compound; symmetry; case; theory; remark; result
TaLiNaCsS4; No. 82; at 1 GPa; GGA-PBEsol; -; "minimum optical phonon frequency ω_min at the Γ point (imaginary modes negative) 51.89 cm-1; relative permittivity ε_r (electronic contribution, averaged over directions) 4.362; long-wavelength index of refraction (isotropic average) 2.089; n_e − n_o 0.048"
Na2TeCl2Br4; No. 87; -; GGA-PBEsol; -; "minimum optical phonon frequency ω_min at the Γ point (imaginary modes negative) -53.74 cm-1; relative permittivity ε_r (electronic contribution, averaged over directions) 4.056; long-wavelength index of refraction (isotropic average) 2.014; n_e − n_o -0.153"
PdNi2AgSn2; Cmmm; +1.6% biaxial strain in the (100) plane; HSE; -; minimum optical phonon frequency ω_min at the Γ point (imaginary modes negative) 15.07 cm-1
SnNi4Y; No. 65; -; GGA-PBEsol; -; minimum optical phonon frequency ω_min at the Γ point (imaginary modes negative) 84.67 cm-1
ZnAuSc2Si2; No. 187; -; r²SCAN; -; minimum optical phonon frequency ω_min at the Γ point (imaginary modes negative) -92.60 cm-1
TaCaBa2O6; No. 12; -; MACE-MPA-0 (machine-learned potential); -; minimum optical phonon frequency ω_min at the Γ point (imaginary modes negative) 19.49 cm-1
Lu2CaO4; No. 227; -; r²SCAN; -; "minimum optical phonon frequency ω_min at the Γ point (imaginary modes negative) 73.39 cm-1; directionally averaged lattice thermal conductivity κ_L at 300 K 14.65 W/m-K; Tr(κ_L)/3 at 300 K with zero isotopic mass variance 14.67 W/m-K"
GaCoMn2; No. 216; +2.4% (111) biaxial strain; HSE; doubtful; minimum optical phonon frequency ω_min at the Γ point (imaginary modes negative) 125.1 cm-1
Cs2LiAuF6; I4/mmm; +2.25% shear strain between [110] and [001]; GGA-PBEsol; -; "minimum optical phonon frequency ω_min at the Γ point (imaginary modes negative) 54.45 cm-1; relative permittivity ε_r (electronic contribution, averaged over directions) 2.765; long-wavelength index of refraction (isotropic average) 1.663"
CdTa2O6; C2/m; -; SevenNet-l3i5 (machine-learned potential); -; minimum optical phonon frequency ω_min at the Γ point (imaginary modes negative) 79.79 cm-1
Ga2Cu2SeSTe2; No. 5; -; MACE-MPA-0+D3(BJ) (machine-learned potential); -; minimum optical phonon frequency ω_min at the Γ point (imaginary modes negative) 56.17 cm-1
Ga2InP2As; No. 119; at 1 GPa; GGA-PBEsol; -; "minimum optical phonon frequency ω_min at the Γ point (imaginary modes negative) 68.63 cm-1; directionally averaged lattice thermal conductivity κ_L at 300 K 32.71 W/m-K; phonon thermal conductivity perpendicular to the c-axis at 300 K 35.27 W/m-K; Tr(κ_L)/3 at 300 K with zero isotopic mass variance 33.23 W/m-K"
In7P2As2Sb3; No. 160; uniaxially strained by -2.4% along [0001]; GGA-PBEsol; -; minimum optical phonon frequency ω_min at the Γ point (imaginary modes negative) 21.18 cm-1
15R-SiC; R3m; -0.8% uniaxial strain along [11-20]; r²SCAN; -; minimum optical phonon frequency ω_min at the Γ point (imaginary modes negative) 169.8 cm-1
GaAgSc; No. 187; uniaxially strained by -0.75% along [1-100]; DFT-LDA; -; minimum optical phonon frequency ω_min at the Γ point (imaginary modes negative) 92.11 cm-1
GeIn2Te4; No. 160; -; r2SCAN+rVV10; -; minimum optical phonon frequency ω_min at the Γ point (imaginary modes negative) 30.77 cm-1
Cs2NaRhCl6; Fm-3m; -; GGA-PBEsol; -; "minimum optical phonon frequency ω_min at the Γ point (imaginary modes negative) 50.39 cm-1; n_e − n_o 0.000"
In3MgBa; No. 119; -; MACE-MPA-0 (machine-learned potential); -; minimum optical phonon frequency ω_min at the Γ point (imaginary modes negative) 26.25 cm-1
AlBiO3; No. 99; at 10 GPa; GGA-PBEsol; -; minimum optical phonon frequency ω_min at the Γ point (imaginary modes negative) -68.37 cm-1
Ga4N2PAs; No. 160; -; r²SCAN; -; minimum optical phonon frequency ω_min at the Γ point (imaginary modes negative) 58.66 cm-1
B3As2Sb; P3m1; -1.5% biaxial strain in the (10-10) plane; r²SCAN; -; "minimum optical phonon frequency ω_min at the Γ point (imaginary modes negative) 101.8 cm-1; directionally averaged lattice thermal conductivity κ_L at 300 K 351.6 W/m-K; phonon thermal conductivity perpendicular to the c-axis at 300 K 425.6 W/m-K; lattice thermal conductivity κ_L along c at 300 K 203.6 W/m-K; Tr(κ_L)/3 at 300 K with zero isotopic mass variance 425.0 W/m-K"
HfBa2S4; No. 139; -1.5% (001) biaxial strain; r²SCAN; -; minimum optical phonon frequency ω_min at the Γ point (imaginary modes negative) 62.48 cm-1
RbTl2NbSe4; I-42m; at 1 GPa; HSE; -; minimum optical phonon frequency ω_min at the Γ point (imaginary modes negative) 26.89 cm-1
PbGeO4; No. 109; -; GGA-PBEsol; -; minimum optical phonon frequency ω_min at the Γ point (imaginary modes negative) 61.97 cm-1